{"formula": "Al2MnWO8", "sg": "Cmmm", "case": "neutral O-site vacancy (VO) (next to 1 Al, 1 Mn and 1 W), 48-site supercell, all Δμ = 0 relative to the elemental phases", "xc": "rMS-RPBEl", "remark": "doubtful: it includes the strain energy of another functional's geometry", "E_form [eV]": 2.73}
{"formula": "Zr4Cr2Ti5Mn", "sg": "Amm2", "xc": "GGA-PBEsol", "mean bond length at the Ti site for 12-fold coordination [Å]": 2.861}
{"formula": "BaMnFeP2", "case": "(100) film, around 8 Å in thickness", "xc": "r²SCAN", "remark": "doubtful", "N(E) within ~0.2 eV of EF [states/eV per atom]": 0.367, "spin polarization around the Fermi energy [%]": 21.16, "largest local spin magnetic moment μ_spin [μ_B]": 3.681}
{"formula": "ordered HfSe0.5Te1.5", "sg": "Pm", "case": "sheet, 1-layer-thick film", "xc": "DFT-LDA", "remark": "doubtful: it includes the strain energy of another functional's geometry", "ΔHf [eV atom⁻¹]": -0.86}
{"formula": "Ni3AgAl4", "sg": "R3m", "case": "(11-20) surface, 4.1 Å film", "xc": "r²SCAN", "remark": "doubtful: the cells may differ in a second way, such as a distortion that only some of them made, so their differences needn't come from the stated change", "surface energy γ [J m⁻²]": 1.31}
{"formula": "TaNbPd10Ag4", "sg": "Cmmm", "xc": "HSE", "calculated bandgap [eV]": 0.00}
{"formula": "Mn2Ga3", "sg": "P4/m", "case": "Zn substituting for Ga (next to 8 Ga and 4 Mn), 1 in 18", "xc": "HSE", "remark": "doubtful: it includes the strain energy of another functional's geometry", "substitution energy [eV]": -0.10}
{"formula": "Ba9BiAs2O3", "sg": "P-3m1", "xc": "r²SCAN", "density ρ [g/cm3]": 5.952, "average nearest-neighbor distance ⟨dNN⟩ [Å]": 2.885, "cell length a [Å]": 7.567, "c [Å]": 9.241, "mean bond length at the Bi site for 12-fold coordination [Å]": 3.807, "mean bond length at the As site for 12-fold coordination [Å]": 3.767}
{"formula": "MnCr2O8", "sg": "P-3", "case": "sheet, 2-layer", "xc": "HSE", "calculated bandgap [eV]": 2.90}
{"formula": "V2AlC", "sg": "R3m", "case": "(11-20) surface, 7.2 Å film", "xc": "GGA-PBEsol", "surface energy γ [J m⁻²]": 3.17}
{"formula": "SrCa8Mg4", "sg": "I4/mmm", "case": "Ba atom occupying a Ca lattice site (BaCa) (12-fold site), 6.25% Ba substitution", "xc": "r²SCAN+SOC", "N(E) within ~0.4 eV of EF [states/eV per atom]": 0.947}
{"formula": "Sr2Co3O5", "sg": "Immm", "xc": "HSE", "largest local spin magnetic moment μ_spin [μ_B]": 2.626}
{"formula": "BaCa3Ge2", "sg": "Pmc21", "case": "(110) surface, 4.3 Å film", "xc": "r²SCAN", "remark": "doubtful: the gap is so narrow that the bands may be crossed or inverted", "calculated smallest direct gap [eV]": 0.139}
{"formula": "CsKO (001)", "sg": "C2/m", "case": "20.3-Å-thick slab", "xc": "GGA-PBEsol", "calculated smallest direct gap [eV]": 0.708}
{"formula": "KBaTa2O6", "sg": "Fm-3m", "case": "neutral K interstitial, 30-atom cell, from the pure elements", "xc": "MACE-MPA-0 (machine-learned potential)", "E_form [eV]": 6.09}
{"formula": "ordered CdS0.5Se0.5", "sg": "Pmmn", "xc": "r²SCAN+rVV10", "remark": "doubtful: it includes the strain energy of another functional's geometry", "ΔHf [eV atom⁻¹]": -0.70}
{"formula": "Sr2TeBr2 (11-20)", "sg": "P-3m1", "case": "7.1-Å-thick slab", "xc": "TASK", "VBM depth below vacuum [eV]": 4.65}
{"formula": "CaMnIrGe2", "sg": "I-4m2", "xc": "GGA-PBEsol", "net spin moment [μB per atom]": 0.51}
{"formula": "Ta2NbWSe8", "sg": "Pmm2", "case": "P substituting for Se (next to 1 Ta and 2 W), 1 in 16", "xc": "r²SCAN", "remark": "doubtful: it includes the strain energy of another functional's geometry", "substitution energy [eV]": 1.26}
{"formula": "HfTi6Sn4 (10-11)", "sg": "R-3m", "case": "9.5-Å-thick slab", "xc": "r²SCAN", "work function φ [eV]": 3.84}
{"formula": "P2WO8", "sg": "P-3m1", "case": "sheet, 2 layers", "xc": "TASK", "E_vac − E_CBM [eV]": 8.09}
{"formula": "Fe2PtNiN", "sg": "P4/mmm", "case": "Cd atom occupying a Ni lattice site (CdNi), 1 in every 6 substituted", "xc": "r²SCAN", "cell length a [Å]": 3.847, "c [Å]": 3.916, "average bond length at the dopant site (2 nearest neighbors) [Å]": 2.253, "relative change in volume per atom [%]": 2.921}
{"formula": "perovskite gadolinium nickelate", "sg": "Pnma", "case": "S atom occupying an O lattice site (SO) (4-fold site), 1 in every 24 substituted", "xc": "GGA-PBEsol", "N(E) within ~0.4 eV of EF [states/eV per atom]": 0.356, "spin polarization around the Fermi energy [%]": -6.18, "largest local spin magnetic moment μ_spin [μ_B]": 6.867}
{"formula": "Ca2BiI", "sg": "R-3m", "xc": "r²SCAN", "cell length a [Å]": 4.690, "c [Å]": 22.71}
{"formula": "Ca2Ir2In (100)", "sg": "P4/mbm", "case": "10.3-Å-thick slab", "xc": "r²SCAN+SOC", "N(E) within ~0.2 eV of EF [states/eV per atom]": 0.519}
{"formula": "Ta3W2Mo2P7", "sg": "P3m1", "case": "Ti atom occupying a W lattice site (TiW) (site 1 of 2), 1 in every 6 substituted", "xc": "HSE", "remark": "doubtful: it includes the strain energy of another functional's geometry", "substitution energy [eV]": -1.83}
{"formula": "LuTaO4", "sg": "C2/m", "case": "(001) surface, 13.4 Å film", "xc": "r²SCAN+rVV10", "E_vac − E_CBM [eV]": 3.82}
{"formula": "Hf2ZrPd4Si4", "sg": "C2/m", "case": "neutral Pd self-interstitial (Pd(i)), 33-site supercell, all Δμ = 0 relative to the elemental phases", "xc": "SCAN", "remark": "doubtful: it includes the strain energy of another functional's geometry", "E_form [eV]": 2.32}
{"formula": "Mg6Pd5Sn", "sg": "Immm", "xc": "r²SCAN+D3(BJ)-ATM", "ΔHf [eV atom⁻¹]": -0.62}
{"formula": "potassium lanthanum sulfide", "sg": "R-3m", "case": "Ti atom occupying a La lattice site (TiLa), 1 in every 7 substituted", "xc": "HSE", "substitution energy [eV]": 2.85}
{"formula": "Zn3HgSe2Te2", "sg": "Cm", "xc": "GGA-PBEsol", "electron effective mass m* [m_e]": 0.05}
{"formula": "Mg3Y3Rh2Zn", "sg": "P31m", "case": "neutral O interstitial (O(i)), 27-site supercell, all Δμ = 0 relative to the elemental phases", "xc": "HSE", "remark": "doubtful: it includes the strain energy of another functional's geometry", "E_form [eV]": -4.22}